- ordered Sr₄.₅Ca₀.₅Si₃ [I4/m, no. 87]: r²SCAN interband contribution to ε2 at 3 eV 11, interband contribution to ε2 at 5 eV 5.1
- YPd3AuB [P6/mmm]: r²SCAN interband contribution to ε2 at 3 eV 10, interband contribution to ε2 at 5 eV 6.4
- Ti5NbSn2 [I4/mmm]: r²SCAN interband contribution to ε2 at 0.5 eV 72, interband contribution to ε2 at 0.75 eV 49, interband contribution to ε2 at 1 eV 40, interband contribution to ε2 at 1.25 eV 34, interband contribution to ε2 at 1.5 eV 29, interband contribution to ε2 at 2 eV 20
- MgPtIn [P-62m, no. 189]: r²SCAN interband contribution to ε2 at 3 eV 7.2, interband contribution to ε2 at 5 eV 6.7
- La₄SbTe₃ [I4/mmm, no. 139]: r2SCAN+rVV10 interband contribution to ε2 at 3 eV 5.4, interband contribution to ε2 at 5 eV 9.4
- Ag₁₂Ga₃Sn [P4/mmm, no. 123]: r²SCAN interband contribution to ε2 at 0.5 eV 72, interband contribution to ε2 at 0.75 eV 33, interband contribution to ε2 at 1 eV 39, interband contribution to ε2 at 1.25 eV 23, interband contribution to ε2 at 1.5 eV 12, interband contribution to ε2 at 2 eV 4.3
- NbV₅Mo₂ [I4/mmm, no. 139]: r²SCAN interband contribution to ε2 at 0.5 eV 84, interband contribution to ε2 at 0.75 eV 43, interband contribution to ε2 at 1 eV 30, interband contribution to ε2 at 1.25 eV 26, interband contribution to ε2 at 1.5 eV 25, interband contribution to ε2 at 2 eV 26
- La4Ag3Au [Pmm2]: r²SCAN interband contribution to ε2 at 3 eV 7.4, interband contribution to ε2 at 5 eV 4.6
- VWIr₂ [Cmmm, no. 65]: r²SCAN interband contribution to ε2 at 3 eV 28, interband contribution to ε2 at 5 eV 12
- Sc3As2 [Pnma]: r²SCAN interband contribution to ε2 at 3 eV 12, interband contribution to ε2 at 5 eV 8.8
- Sr2Pt3InGe4 [P-4m2]: r²SCAN interband contribution to ε2 at 0.5 eV 56, interband contribution to ε2 at 0.75 eV 36, interband contribution to ε2 at 1 eV 24, interband contribution to ε2 at 1.25 eV 16, interband contribution to ε2 at 1.5 eV 17, interband contribution to ε2 at 2 eV 11
- SrLa₂Ag₃ [P4/mmm, no. 123]: r²SCAN interband contribution to ε2 at 3 eV 7.2, interband contribution to ε2 at 5 eV 5.6